Calculated properties

With DFT (LDA), we obtain for MgCuInTe3 [Cm] an electron effective mass of 0.07 m0. With DFT-PBEsol, we obtain for B₆Hf₂Mg [P6/mmm] an atomic volume of 9.6 Å3/atom. Calculations on GeHf₂O₈Ti [Cmmm] with DD-RSH-CAM yield a calculated band gap of 4.44 eV. With DFT-PBEsol, we obtain for Pt4Zn3Al [I4/mmm] (remark: without LO-TO splitting) a highest phonon wavenumber at q = 0 (without LO–TO splitting) of 308 cm⁻¹. Calculations on IrMo₄ [I4/m] with rSCAN yield a density of states N(E) averaged over approximately EF ± 0.2 eV of 1.073 states/eV per atom. Calculations on AlCuOTe [P4/nmm] with hybrid DFT (HSE06) yield a calculated band gap of 0.00 eV. With r²SCAN+rVV10, we obtain for Nb₂Se₁₀Sn₃ [C2/m] an atomic volume of 25.7 Å3/atom. With DFT (r2SCAN), we obtain for C₂PbSnTi₄ [P2/m] an atomic volume of 15.4 Å3/atom. Calculations on CaPdPO6 [P312] with DFT-PBEsol yield a G_Hill of 62.21 GPa, an isotropic Young's modulus in the Voigt–Reuss–Hill (VRH) scheme of 160.3 GPa, an elastic constant C11 of 288.4 GPa, an elastic constant C12 of 126.5 GPa, an elastic constant C13 of 69.97 GPa and an elastic constant C33 of 135.7 GPa. Calculations on CdSc₂Zn₅ [Amm2] with MACE-MPA-0 (machine-learned potential) yield an atomic volume of 17.4 Å3/atom. With SevenNet-l3i5 (machine-learned potential), we obtain for AgAlSc₄Se₈ [P-42m] (uniaxially strained by -2.4% along [100]) an E(ε) − E(0) of 0.820 meV atom⁻¹ and a σ_uniaxial (tensile > 0) of -0.333 GPa. With DFT-PBEsol, we obtain for AsGdO₂S [Cm] a mean first-shell distance at the As site of 1.975 Å.